First-principles data

According to r2SCAN, an O atom (bonded to 2 In and 1 Ga; 2.73 Å from the defect) at interstitial H (charge +1; as a hydroxyl; nearest metals Zn at 2.3 Å, Ga at 2.4 Å, In at 2.6 Å, Ga at 3.0 Å and In at 3.0 Å) in non-crystalline In–Ga–Zn oxide with [In]:[Ga]:[Zn] = 3:2:1 (remark: not checked against measurements; a learned potential made the glass; without the cell's charged background, about 0.2 eV higher per unit of positive charge; with the core hole its sign may differ) has a ΔE_B(O 1s, initial state) with respect to the pristine-film O average of 0.19 eV and an initial-state chemical shift of the O 1s XPS binding energy from the same atom's defect-free value of 0.23 eV.

According to r2SCAN+rVV10 on r2SCAN geometries, an extra Nb atom in hydrogenated amorphous silicon nitride (SiN:H) with 20% H (Fermi level at mid-gap) (remark: not checked against measurements; the glass is a bond-switching model; no lower charge was tried) has a ground-state charge state of 0.00 e.

At the RPBE level, InP (P63mc) (wurtzite structure, in tension along [10-10], other stresses relaxed) (remark: the same calculation in r2SCAN missed its lab check) shows a theoretical tensile strength, taken at the first true-stress peak of 9.20 GPa.

At the optB88-vdW on rev-vdW-DF2 geometries level, an ordered monolayer of the carboxylic acid C12H22O2 (R-COOH → RCOO* + H*, R = undec-10-enyl, H* on a surface anion) on rutile SnO2, clean (110) surface (1-molecule cell, 2.33 molecules/nm²) (remark: this kind of calculation missed its lab check; sensitive to the slab's thickness; such changes were mostly too negative) shows a work function shift ΔΦ on coating (vacuum-level step, excluding band bending) of -1.93 eV.